- CrGa2As2 in Ibam: PBEsol formation enthalpy -0.19 eV/atom
- Hf4CN2 in P1, no. 1: optPBE-vdW density of states within about 0.4 eV of the Fermi energy 0.292 states/eV per atom